{"compound": "AlFe2Si", "space_group": "Fm-3m, no. 225", "method": "r²SCAN", "E_form [eV atom⁻¹]": -0.25}